Nb3ReSe8 (No. 8), two-dimensional structure, 1 layer
functional: mBEEF
ionization potential: 5.80 eV

HC2N3 (Cmc21), (110) surface, 7.7 Å film
functional: r2SCAN
ionization potential: 6.82 eV

(110) HgF2 surface (No. 225), 9.8 Å film
functional: HSE06
ionization potential: 8.40 eV

Ge3As2P (No. 12), two-dimensional structure, 2 layers
functional: PBEsol+D3(BJ)
ionization potential: 4.95 eV

PbClBr (Pnma), (110) surface, 5.9 Å film
functional: HSE06
ionization potential: 7.33 eV

(100) ordered In0.5Al0.5As0.5Sb0.5 surface (No. 31), 10.8 Å film
functional: SG4
ionization potential: 4.84 eV

SnGe4Si (Cm), (010) surface, 6.1 Å film, hydrogen-capped
functional: HSE06
ionization potential: 4.93 eV

(110) Ba3ZnN2O surface (No. 123), 5.7 Å film
functional: PBEsol
ionization potential: 2.14 eV

(11-20) KRhF6 surface (No. 166), 3.8 Å film
functional: HSE06
remark: doubtful: this k-mesh is coarse for a metal
ionization potential: 9.57 eV

ScIn3AlN5 (Imm2), (100) surface, 5.1 Å film
functional: HSE06
remark: doubtful: the cell's symmetry or starting geometry may have kept it from a lower structure
ionization potential: 4.65 eV

(100) HfSn2GeO8 surface (No. 65), 9.9 Å film
functional: optB86b-vdW
ionization potential: 7.12 eV

(110) LaLu2AlO6 surface (No. 31), 9.3 Å film
functional: HSE06
ionization potential: 5.08 eV

(11-20) KHS surface (No. 160), 12.3 Å film
functional: LDA
ionization potential: 5.03 eV

InTe, two-dimensional structure
functional: PBEsol
ionization potential: 5.45 eV

AlPS4 (No. 12), two-dimensional structure, 3 layers
functional: rVV10
ionization potential: 6.25 eV

ZrSeHI (No. 160), two-dimensional structure, 2 layers
functional: LDA
remark: doubtful
ionization potential: 2.95 eV

(010) ordered Mg0.5Hg0.5S surface (No. 33), 8.1 Å film
functional: TM
ionization potential: 6.19 eV

(100) Ag2SnSTe2 surface (No. 36), 19.9 Å film
functional: PBEsol
ionization potential: 4.87 eV

(11-20) BaVF6 surface (No. 166), 7.4 Å film
functional: HSE06
ionization potential: 8.30 eV

(100) BeZn4S5 surface (No. 119), 5.6 Å film
functional: sX-LDA
ionization potential: 6.71 eV

CaAl2O4 (P21/m), (010) surface, 3.8 Å film
functional: r2SCAN
ionization potential: 5.56 eV

LiTl2TiCl6 (R-3), (10-10) surface, 6.0 Å film
functional: r2SCAN+rVV10
ionization potential: 4.86 eV

(010) BaBi2O6 surface (No. 70), 8.1 Å film
functional: HSEsol
ionization potential: 7.56 eV

(100) ordered In0.2Ga0.4Al0.4P surface (No. 119), 3.9 Å film
functional: PBEsol
ionization potential: 5.48 eV

(11-20) InGaZnO4 surface (No. 160), 6.6 Å film
functional: PBEsol
ionization potential: 6.38 eV

(11-20) CuBiS2 surface (No. 166), 4.2 Å film
functional: r2SCAN
ionization potential: 5.31 eV

(100) CaB2C2 surface (No. 140), 8.0 Å film
functional: HSE12
ionization potential: 5.57 eV

Hg2ZnS3 (Cmc21), (010) surface, 10.5 Å film
functional: optB88-vdW
ionization potential: 5.87 eV

(010) SrYAuSe3 surface (No. 11), 8.2 Å film
functional: GAM
ionization potential: 5.48 eV

(110) Sr2Ta2O7 surface (No. 12), 16.7 Å film
functional: HSE12s+SOC
ionization potential: 7.35 eV

(100) AgCu2PSe4 surface (No. 121), 11.4 Å film
functional: LDA
ionization potential: 5.37 eV

ScInCrF6 (C2), (100) surface, 8.7 Å film
functional: PBEsol+U
ionization potential: 5.93 eV